PBEsol gives Cr on the Cu site (Cr_Cu) in Al2Cu in I4/mcm (remark: it's magnetic in only some functionals) a local magnetic moment of the Cr defect atom, positive when parallel to the cell's total moment of 1.60 Bohr magnetons.
PBEsol predicts that Cr on the Si site (Cr_Si) in NiSi in Pnma has a local magnetic moment of the Cr defect atom, positive when parallel to the cell's total moment of 2.94 Bohr magnetons.